DFT results

RPBE//r²SCAN+rVV10 predicts that the etch step (*O)2Si(CH3)2 + HCl(g) → (*O)2SiCl(CH3) + CH4(g) (HCl replacing CH3) on amorphous SiO$_{2}$ surface bearing 4.1 Si-CH$_{3}$ groups per square nanometer (site: Si, initial bonds: O 1.64 Å, O 1.65 Å, C 1.84 Å, C 1.85 Å, bond broken: 1.84 Å, cell area: 1.45 nm²) (remark: not checked against measurements; one patch of a glass that a learned potential made; one site of one small amorphous model) has a pre-reaction adsorption energy (negative = favorable) of -0.03 eV.

r²SCAN+rVV10 predicts that the reaction SnCl4(g) + H* → SnCl3* + HCl(g) (exchange with a surface group; the two bonds swap partners) at a surface Si atom that is rebonded to a step on H-covered Si(001)-2×1 with rebonded SB steps (4.73 nm² slab cell) (remark: not checked against measurements) has an adsorption energy prior to reaction, negative for binding of -0.47 eV and a reaction energy ΔE, separated reactants → separated products of -0.34 eV.

HSE06-D3(BJ)//r²SCAN+rVV10 predicts that the reaction SiH3CH3(g) → SiH3* + CH3* (dissociative adsorption) at neighbouring atoms of two dimers in one row (bare Ge and bare Ge) on otherwise H-covered Si(001)-2×1 (2.36 nm² cell) (remark: not checked against measurements) has an adsorption energy prior to reaction, negative for binding of -0.56 eV and a reaction energy relative to the separated reactants of -2.09 eV.